Simulation summary

sodium cadmium tin oxide Na2CdSnO4 (I-4, No. 82) | MACE-MPA-0 (machine-learned potential) | bulk modulus: 52 GPa
CaCdNH (P63mc, No. 186) | SevenNet-0 (machine-learned potential) | bulk modulus: 52 GPa